* rhombohedral Fe₃Co₄ [R-3m, #166]: MEAM (force field) (remark: without LO-TO splitting) highest-frequency Γ mode without LO–TO splitting 473 cm⁻¹
* orthorhombic Ag₃CuIn₈ [C222, #21], under biaxial strain of -1.5% in the (001) plane: PET-MAD-S 1.6 (machine-learned potential) V/N 21.5 Å^3/atom